## gaseous InO, name: indium monoxide
ωB97X-D3(BJ) results
Hirshfeld charge of the indium atom: 0.38 e
Hirshfeld charge of the oxygen atom: -0.38 e
Hirshfeld spin population on the In atom: 0.03
Hirshfeld spin population on the O atom: 0.97

## gas-phase reaction AlH2(CH3) → AlH + CH4
CCSD(T)//PBE0-D3(BJ) results
remark: the same calculation in ωB97M-V missed its lab check on main-group barriers
single-step activation enthalpy at 298 K: 304.4 kJ mol⁻¹

## carbon (Fd-3m), Ni_C, spin-polarized, total moment 3 μB at charge state -1 and 2 μB at charge state -2
HSE06 + one-dimensional multiphonon theory results
remark: from an extrapolated curve; other routes probably dominate; such values missed their lab check badly, and real capture can be far faster
direct nonradiative multiphonon electron capture cross section at room temperature, initial charge state -1: 1.5e-21 cm²
direct nonradiative multiphonon electron capture cross section at T = 150 K, initial charge state -1: 5.9e-23 cm²
direct nonradiative multiphonon electron capture cross section at T = 450 K, initial charge state -1: 1.1e-20 cm²
direct multiphonon electron capture coefficient at room temperature for the defect in charge state -1: 2.5e-14 cm³/s
apparent activation energy for thermally activated electron capture, from σn(T) near 300 K, capture at charge -1: 0.13 eV

## elementary step Al(N(CH3)2)F* → N(CH3)2* + AlF* on Al3Ta(110) (Al termination)
optB88-vdW//rev-vdW-DF2 results
remark: the same calculation in rev-vdW-DF2 missed its lab check
forward barrier Ea,fwd, referenced to the adsorbed reactant: 1.12 eV

## unsaturated bond on a Ga atom bonded to three N atoms, close to the interface of Al2O3 on Al0.25Ga0.75N(0001), 0.9 Å into the Al0.25Ga0.75N from interface 1, the Ga face, (0001), of Al0.25Ga0.75N against Al2O3, total charge 0, reaction: Ga• + H2O → Ga-OH + H
DFT-r2SCAN results
remark: one path at one site in one model; the released atom ends up bonded, not free; not checked against measurements
energy of the transition state relative to the final state: 0.50 eV

## bare Ru(0001), reaction MoF6 → MoF5* + F* (dissociative adsorption), 1.01 nm² cell
r2SCAN+rVV10 results
zero-point vibrational energy (ZPVE) correction to the barrier height, measured from the adsorbed state: -0.02 eV
zero-point vibrational contribution to the energy of the activated complex, relative to the separated reactants: -0.02 eV
zero-point vibrational energy (ZPVE) correction to the adsorption energy of the reactant before it reacts: 0.01 eV
zero-point energy correction to the reaction energy from the separated reactants to the product: -0.02 eV

## loss of one H atom from adsorbed Ti(NH2)F4 to the N/Ti-terminated TiN(100) surface, leaving Ti(NH)F4* and H*
optB88-vdW//rev-vdW-DF2 results
remark: the same calculation in rev-vdW-DF2 missed its lab check
forward barrier Ea,fwd, referenced to the adsorbed reactant: 1.34 eV

## hexagonal MoSe2 (2H, P63/mmc) with 12.5% V occupancy of the Mo site (2.0×10²¹ V atoms/cm³), neutral dopants periodically arranged in the layered bulk, cell fixed to the undoped r2SCAN+rVV10 one, spin-orbit interaction omitted
LAK on r2SCAN+rVV10 geometries results
remark: not checked against measurements
doping-induced shift ΔE of the lowest sublevel of the split CB edge for minority-spin electrons: 0.102 eV
share of the minority-spin CBM spectral weight carried by the lowest split level: 84 %
energy of the second-lowest minority-spin CBM-derived level relative to the undoped CBM: 0.214 eV
spectral weight of the second-lowest minority-spin level derived from the conduction-band edge: 12 %

## a free-standing (101) film of 4 cation layers cut from anatase (I41/amd) TiO2, 2×1 cell, with 2 × (O added as a peroxide) on each face per 39 Å² cell
r2SCAN+rVV10 results
remark: not checked against measurements
average Bader charge on the cations of cation plane 1, counting inwards from the surface (mean of the two sides): 2.28 e
average Bader charge on the cations of cation plane 2, counting inwards from the surface (mean of the two sides): 2.36 e

## the transition state of the gas-phase silylation TiCl4 + Si2Cl6 → Ti(SiCl3)Cl3 + SiCl4, singlet path
ωB97X-D3(BJ) results
bond-forming Si···Cl distance: 2.17 Å
Mayer bond order (MBO) of the Si–Cl bond being formed: 0.85

## amorphous Si3N4 with 4.3 NH2 and 4.3 NH per nm², bis(cyclopentadienyl)dihydridomolybdenum adsorbed on a full inhibitor layer of acetylacetone (enol) (bound by Hacac + NH2* → C5H7O2* + NH3; 3.4 per nm²), 1.16 nm² cell
transition-state theory on r2SCAN+rVV10 results
remark: not checked against measurements; one patch of a glass that a learned potential made; the slab has a lower form; with estimated vibrations
Arrhenius desorption activation energy of the intact molecule at 250 °C: 0.57 eV
log10(ν_des / s⁻¹) for desorption of the intact molecule at 250 °C: 17.0
log10 of the molecular desorption rate constant in s⁻¹ at 150 °C: 10.2
log10 of the molecular desorption rate constant in s⁻¹ at 250 °C: 11.6
log10 of the molecular desorption rate constant in s⁻¹ at 350 °C: 12.4

## loss of one I atom from adsorbed AlHI2 to the Al/Ni-terminated NiAl(110) surface, leaving AlHI* and I*
r2SCAN+rVV10//rev-vdW-DF2 results
remark: this method puts whole depositions too far uphill
reaction energy for separately adsorbed reactants and products: -0.19 eV

## oxygen-deficient, yttrium-doped HfO2 in the polar Pca21 structure (compensating vacancies on 1.56% of O sites, dopants on 6.25% of cation sites and filling adjacent cation layers one by one along the c axis), σ = 0, Hf30Y2O63 supercell
DFT-r2SCAN results
remark: not checked against measurements
mean high-frequency relative permittivity: 4.65

## the aqueous equilibrium [Fe(H2O)6]²⁺ + H3SiO4⁻ ⇌ [Fe(H3SiO4)(H2O)5]⁺ + H2O, ligand, in any protonation state: silicate
ωB97M-V/SMD//B3LYP-D4 with 12 explicit outer waters results
remark: this method missed its lab check; the method's mean absolute error on like measurements is 1.8 log units
lg K for complex formation at 25 °C: 3.8
ΔrG° at 25 °C: -21.6 kJ mol⁻¹

## Hf0.5Zr0.5O2 in the monoclinic P21/c structure, Sc content 6.25% of cation sites, oxygen-vacancy content 1.56% compensating and 1.56% uncompensated, per oxygen site, zero pressure, one Hf15Zr15Sc2O62 SQS
DFT-r2SCAN results
remark: not checked against measurements
total energy relative to the ferroelectric orthorhombic phase (Pca21): -48.0 meV per formula unit

## amorphous form of InGaZnO4, In atom (with a share of the trapped electrons; neighbours O at 2.10, 2.24 and 2.30 Å; nearest metal In at 2.99 Å; 3.11 Å from the defect) at interstitial H (charge -1; as a hydroxyl; nearest metals Zn at 2.4 Å, Ga at 2.4 Å, Zn at 2.7 Å, In at 3.1 Å and In at 3.3 Å)
DFT-r2SCAN results
remark: such values missed their lab check, which had only other elements; a learned potential made the glass; metals trap two of the electrons, and in HSE06 such forms are almost never as stable as charge +1; includes a lasting rearrangement of the glass
¹¹⁵In nuclear quadrupole coupling constant (C_Q): -272 MHz
EFG asymmetry parameter η: 0.44